Calculated properties

crystal & symmetry & case & theory & remark & ΔE_sub [eV] \\
\hline
TaP & I41md & Zr substituting for Ta, 1 in 18 & r2SCAN & - & -0.46 \\
MgSnN2 & Pna21 & Nb substituting for Sn, 1 in 8 & MS2 & doubtful: it includes the strain energy of another functional's geometry & -1.23 \\
monoclinic ReI3 & P21/m & substitutional S impurity at the I site (site 3 of 6), 1 in every 18 substituted & r²SCAN+rVV10 & - & 0.71 \\
hexagonal Ti2MoC2Si & P63mc & substitutional Zr impurity at the Ti site (3-fold site), 1 in every 16 substituted & TM & doubtful: it includes the strain energy of another functional's geometry & 0.32 \\
tetragonal Ga2S2Te & I41md & substitutional Cl impurity at the Te site, 1 in every 6 substituted & PBEsol & doubtful & 0.20 \\
monoclinic Y2ZnO4 & C2/m & substitutional Bi impurity at the Y site (site 2 of 2), 1 in every 8 substituted & r2SCAN & - & 6.99 \\
tetragonal Co2B & I4/mcm & substitutional P impurity at the B site, 1 in every 8 substituted & r2SCAN & - & 0.32 \\
Rb2NbBr2I4 & C2/m & Se substituting for I (3-fold site), 1 in 16 & PET-OMAD-S (machine-learned potential) & - & 0.05 \\
Rh4GaAl3 & P4/mmm & Au substituting for Rh, 1 in 16 & vdW-DF-C09 & doubtful: it includes the strain energy of another functional's geometry & 2.09 \\
tetragonal Ba2MgAu3Zn4 & P-4m2 & substitutional Cd impurity at the Mg site, 1 in every 4 substituted & PBEsol & - & -0.05 \\
hexagonal BaTiBi3 & P63/mmc & substitutional Rb impurity at the Ba site, 1 in every 6 substituted & HSE06 & doubtful: it includes the strain energy of another functional's geometry & 1.66 \\
delta-Pd2Al3 & P-3m1 & substitutional Sn impurity at the Pd site, 1 in every 18 substituted & SevenNet-l3i5 (machine-learned potential) & - & 2.82 \\
cubic PdAu7 & Fm-3m & substitutional Pt impurity at the Pd site, 1 in every 4 substituted & r2SCAN & - & 0.45 \\
cubic PtAg3 & Pm-3m & substitutional Lu impurity at the Pt site, 1 in every 8 substituted & HSE06 & doubtful: it includes the strain energy of another functional's geometry & -0.49 \\
D022 TiAl3 & I4/mmm & Au substituting for Ti, 1 in 9 & PBEsol & - & 1.43 \\
tetragonal Y2Pt9Sb & P4/mmm & substitutional Lu impurity at the Y site, 1 in every 4 substituted & PBEsol & - & -0.21 \\